Simulation summary

Task: estimate the hybrid DFT (HSE06) result for C_O near the a-SiO2/a-InGaZnO4 interface (model 2) (depth in a-InGaZnO4 = 3.4 Å, relative to interface 2) (remark: one site in one model; the glass itself may hold the carrier; includes a wider rearrangement of the stack; an unsure charge correction; its depth differs with its charge; this method missed its lab check).
Answer: ε(+6/+4) − E_VBM, a-InGaZnO4 2.23 eV